Computed values

formula & case & functional & remark & result \\
\hline
Ga-Zn-O in the amorphous phase (Ga:Zn at. ratio 1:1) & O atom (neighbours Ga at 1.83 Å (which has 4 O), Ga at 1.90 Å (4 O), Zn at 1.98 Å (4 O); 3.75 Å from the defect) at an O vacancy (charge 0; the missing O was bonded to 2 Ga and 2 Zn; nearest metals Ga at 1.2 Å, Ga at 1.6 Å, Zn at 2.4 Å, Zn at 2.4 Å and Zn at 3.4 Å) & LAK on r2SCAN geometries & such values missed their lab check; a learned potential made the glass & quadrupole coupling C_Q of ¹⁷O 5.00 MHz; field-gradient asymmetry η 0.06 \\
In-Ga-O in the amorphous phase (In:Ga at. ratio 1:5) & O atom (bonded to 1 In and 2 Ga at 1.81 to 2.44 Å), melt-quench model no. 5, without defects & r2SCAN with semicore states & such values missed their lab check; a learned potential made the glass & quadrupole coupling C_Q of ¹⁷O 6.73 MHz \\
reduced-density amorphous InGaZnO$_{4}$ (ρ = 5.24 g cm⁻³) & O atom (bonded to 1 In, 2 Ga and 1 Zn; to 1 In, 1 Ga and 1 Zn without the defect; 3.36 Å from the defect) at an O vacancy with one H 3.1 Å away (charge -1; as H on metal; the missing O was bonded to 1 In, 2 Ga and 1 Zn; the metals nearest to the vacant site are Zn at 1.6 Å, In at 2.0 Å, Ga at 2.3 Å, In at 3.2 Å and Ga at 3.4 Å) & LAK on r2SCAN geometries & such values missed their lab check; a learned potential made the glass; it may ionize in a larger cell; metals trap two of the electrons, and in HSE06 such forms are almost never as stable as charge +1 & quadrupole coupling C_Q of ¹⁷O -2.27 MHz \\
In-Zn-O in the amorphous phase (In:Zn at. ratio 2:1) & O atom (bonded to 3 In and 1 Zn; to 4 In without the defect; 3.25 Å from the defect) at an O vacancy (charge 0; the missing O was bonded to 3 In; nearest metals In at 1.9 Å, In at 2.0 Å, In at 2.5 Å, Zn at 3.0 Å and Zn at 3.1 Å) & HSE06 on r2SCAN geometries & such values missed their lab check; a learned potential made the glass & quadrupole coupling C_Q of ¹⁷O 2.89 MHz \\
a-InGaZnO (In:Ga:Zn = 2:1:3) & O atom (neighbours Zn at 1.99 Å (which has 4 O), Zn at 2.04 Å (4 O), Zn at 2.06 Å (4 O), In at 2.21 Å (5 O); 3.72 Å from the defect) at interstitial H (charge -1; as H on metal; nearest metals Zn at 1.7 Å, Zn at 1.7 Å, Zn at 2.5 Å, Zn at 2.7 Å and In at 3.0 Å) & LAK on r2SCAN geometries & such values missed their lab check; a learned potential made the glass; usually not the lowest form at this charge; includes a lasting rearrangement of the glass & quadrupole coupling C_Q of ¹⁷O -0.91 MHz; field-gradient asymmetry η 0.45 \\
a-InGaZnO (In:Ga:Zn = 1:3:6) & O atom (bonded to 1 In, 1 Ga and 1 Zn; 2.96 Å from the defect) at an O vacancy (charge +2; the missing O was bonded to 1 Ga and 3 Zn; nearest metals Zn at 2.0 Å, Zn at 2.5 Å, Zn at 2.8 Å, Zn at 2.8 Å and Ga at 3.0 Å) & HSE06 on r2SCAN geometries & such values missed their lab check; a learned potential made the glass; includes a lasting rearrangement of the glass & quadrupole coupling C_Q of ¹⁷O 4.45 MHz \\
In-Ga-O in the amorphous phase (In:Ga at. ratio 2:1) & O atom (bonded to 3 In and 1 Ga; 3.87 Å from the defect) at an O vacancy (charge +2; the missing O was bonded to 2 In and 1 Ga; nearest metals Ga at 2.0 Å, In at 2.0 Å, In at 2.5 Å, In at 3.4 Å and In at 3.4 Å) & DFT (r2SCAN) & such values missed their lab check; a learned potential made the glass & quadrupole coupling C_Q of ¹⁷O -3.18 MHz; field-gradient asymmetry η 0.89 \\
amorphous Ga-Zn oxide (Ga:Zn = 2:1) & O atom (bonded to 2 Ga and 1 Zn; 3.68 Å from the defect) at an O vacancy (charge +2; the missing O was bonded to 3 Ga; nearest metals Ga at 2.1 Å, Ga at 2.1 Å, Ga at 2.6 Å, Ga at 2.8 Å and Zn at 2.9 Å) & HSE06 on r2SCAN geometries & such values missed their lab check; a learned potential made the glass & quadrupole coupling C_Q of ¹⁷O -3.65 MHz \\
a-InGaZnO (In:Ga:Zn = 2:1:2) & O atom (bonded to 1 In, 1 Ga and 2 Zn; 2.53 Å from the defect) at interstitial H (charge -1; as H on metal; nearest metals In at 1.8 Å, Zn at 1.9 Å, Ga at 2.7 Å, Zn at 2.8 Å and In at 3.6 Å) & LAK on r2SCAN geometries & such values missed their lab check; a learned potential made the glass; usually not the lowest form at this charge; includes a lasting rearrangement of the glass & quadrupole coupling C_Q of ¹⁷O 2.09 MHz \\
a-InGaZnO (In:Ga:Zn = 3:2:1) & O atom (bonded to 2 Ga and 1 Zn; to 2 Ga and 2 Zn without the defect; 3.31 Å from the defect) at interstitial H (charge +1; as a hydroxyl; nearest metals Zn at 2.4 Å, In at 2.6 Å, Zn at 2.8 Å, Ga at 3.2 Å and Ga at 3.4 Å) & LAK on r2SCAN geometries & such values missed their lab check; a learned potential made the glass & quadrupole coupling C_Q of ¹⁷O -4.51 MHz \\
In-Zn-O in the amorphous phase (In:Zn at. ratio 5:1) & O atom (bonded to 4 In; 2.98 Å from the defect) at an O vacancy (charge 0; the missing O was bonded to 3 In; nearest metals In at 1.8 Å, In at 1.9 Å, In at 2.4 Å, Zn at 3.0 Å and In at 3.8 Å) & DFT (r2SCAN) & such values missed their lab check; a learned potential made the glass & quadrupole coupling C_Q of ¹⁷O 2.42 MHz; field-gradient asymmetry η 0.57 \\
In-Ga-O in the amorphous phase (In:Ga at. ratio 3:1) & O atom (bonded to 2 In and 1 Ga; to 3 In and 1 Ga without the defect; 3.08 Å from the defect) at an O vacancy with one H 2.3 Å away (charge -1; as H on metal; the missing O was bonded to 4 In; the metals nearest to the vacant site are Ga at 1.6 Å, In at 2.2 Å, In at 2.3 Å, In at 2.6 Å and In at 3.7 Å) & DFT (r2SCAN) & such values missed their lab check; a learned potential made the glass; it may ionize in a larger cell; metals trap two of the electrons, and in HSE06 such forms are almost never as stable as charge +1 & quadrupole coupling C_Q of ¹⁷O 3.54 MHz; field-gradient asymmetry η 0.47 \\
Ga-Zn-O in the amorphous phase (Ga:Zn at. ratio 5:1) & O atom (bonded to 3 Ga at 1.84 to 1.96 Å), melt-quench model no. 4, without defects & r2SCAN with semicore states & such values missed their lab check; a learned potential made the glass & quadrupole coupling C_Q of ¹⁷O 5.33 MHz \\
a-InGaZnO (In:Ga:Zn = 3:1:1) & O atom (bonded to 4 In; 3.26 Å from the defect) at interstitial H (charge +1; as a hydroxyl; nearest metals In at 2.6 Å, Ga at 2.7 Å, In at 2.7 Å, In at 2.9 Å and In at 3.0 Å) & DFT (r2SCAN) & such values missed their lab check; a learned potential made the glass & quadrupole coupling C_Q of ¹⁷O 2.40 MHz; field-gradient asymmetry η 0.56 \\
In-Zn-O in the amorphous phase (In:Zn at. ratio 1:5) & O atom (bonded to 3 Zn; to 4 Zn without the defect; 2.48 Å from the defect) at interstitial H (charge +1; as a hydroxyl; nearest metals Zn at 2.2 Å, Zn at 2.3 Å, Zn at 2.5 Å, Zn at 2.8 Å and Zn at 2.9 Å) & HSE06 on r2SCAN geometries & such values missed their lab check; a learned potential made the glass & quadrupole coupling C_Q of ¹⁷O 4.15 MHz \\
In-Ga-O in the amorphous phase (In:Ga at. ratio 1:1) & O atom (bonded to 2 In and 1 Ga; 2.88 Å from the defect) at an O vacancy holding two H (charge 0; as two H on metals; the missing O was bonded to 3 Ga; nearest metals Ga at 1.6 Å, Ga at 2.1 Å, Ga at 2.4 Å, In at 3.3 Å and Ga at 3.4 Å) & HSE06 on r2SCAN geometries & such values missed their lab check; a learned potential made the glass; includes a lasting rearrangement of the glass & quadrupole coupling C_Q of ¹⁷O 5.99 MHz \\